Calculated properties

rhombohedral Co2Fe5(0001) slab (R-3m, no. 166), 11.3 Å thick film
functional: GGA-PBEsol
net spin moment: 2.35 μB per atom

layered RhLiO2, neutral Rh(Li), pure-element reservoirs, 28-atom supercell
functional: HSE
defect formation enthalpy ΔH_f: 5.53 eV

monoclinic GaIn2P2Sb (Cm, no. 8), Sn(In) (next to 3 P and 1 Sb), 1 out of 12
functional: PET-MAD-S 1.6 (machine-learned potential)
substitution energy E_sub: 0.77 eV

monoclinic PbIn2HgI3Cl (Cm, no. 8)
functional: GGA-PBEsol
calculated bandgap: 0.83 eV

monoclinic ordered CrSn0.5Si1.5 (C2, no. 5)
functional: AM05
remark: doubtful: it includes the strain energy of another functional's geometry
heat of formation: -0.07 eV/atom

hexagonal ZnCr4C2P(11-20) slab (P-6m2, no. 187), 4.3 Å thick film
functional: r²SCAN
remark: doubtful
WF: 4.43 eV

TaCo2Al5 (I4/mmm)
functional: PET-OMat-S (machine-learned potential)
bulk modulus B: 141 GPa

trigonal Pb2GaLiO6(10-10) slab (P-31m, no. 162), 14.0 Å thick film
functional: HSEsol
IP: 7.44 eV

rhombohedral Zr3NO (R-3, no. 148)
functional: HSE
calculated bandgap: 0.00 eV

ZnHg2In3P3S3 (Cm)
functional: HSE
ρ: 5.568 g/cm³
mean NN distance: 2.456 Å
cell parameter a: 7.153 Å
lattice constant b: 12.40 Å
c-axis length: 7.133 Å
conventional unit-cell parameter β: 109.5 degrees

TaCu3 (P4/mmm), neutral Cu vacancy (13-fold site), 32-atom cell
functional: rMS-RPBEl
density of states within about 0.4 eV of the Fermi energy: 0.601 states/eV per atom

trigonal In2AgNi2(10-10) slab (P-3m1, no. 164), 11.2 Å thick film
functional: HISS
calculated bandgap: 0.00 eV